Calculated properties

## CeCu2Si2 [I4/mmm], (100) surface, 4.0 Å film
MS-PBEl results
DOS near EF (about ±0.2 eV): 1.902 states/eV per atom

## tetragonal AuCu4(110) [I4/mmm, #139], slab thickness = 3.8 Å
DFT (LDA) results
DOS near EF (about ±0.2 eV): 0.369 states/eV per atom